## cubic titanium disulfide (space group Fd3̄m)
r2SCAN results
lattice constant a: 9.813 Å
density: 3.148 g/cm³
mean distance to the nearest neighbour: 2.428 Å
experimental value: TiS2 (C6, P-3m1): density 3.27 g/cm³

## CH₆F₆N₃Sb (space group R3̄m)
r2SCAN+D3(BJ) results
volume: 10 Å³/atom

## Fr₃CuAg₂Bi₂ (space group C2/m)
DSH results
calculated smallest direct gap: 1.900 eV

## BaCaTa₂O₆ (space group P4/mmm)
r2SCAN results
density: 7.960 g/cm³
mean distance to the nearest neighbour: 2.176 Å
lattice constant a: 4.048 Å
lattice constant c: 8.087 Å
mean distance from the Ca site to its 12 nearest neighbours: 2.821 Å